First-principles data

When Ni₄PdCo (space group Cmmm) (+1.5% biaxial strain parallel to (001)) is calculated with r2SCAN, the total magnetic moment per atom is 0.89 μB per atom.

When copper(II) metasilicate (CuSiO₃) (space group Pmma) (-1% biaxial strain parallel to (001)) is calculated with r2SCAN-L (remark: not the ground state), the total magnetic moment per atom is 0.20 μB per atom.

When OsCaO₄ (space group I4₁/a) is calculated with PBEsol, the total magnetic moment per atom is 0.00 μB per atom.

When MoCrLa₂O₈ (space group C2) (+2% [001] uniaxial strain) is calculated with HSE06, the total magnetic moment per atom is 0.17 μB per atom.

We ran PBEsol on RuMnTiHf (space group P4mm) and found that its total magnetic moment per atom is 0.13 μB per atom.

When GaMn (space group Cmcm) (+2.4% [100]/[010] shear strain) is calculated with r2SCAN, the total magnetic moment per atom is 1.68 μB per atom.

When V₂WC₃ (space group Amm2) is calculated with WC, the total magnetic moment per atom is 0.09 μB per atom.

We ran r2SCAN-L on Mn₂TaS₆ (space group C2/m) and found that its total magnetic moment per atom is 0.58 μB per atom.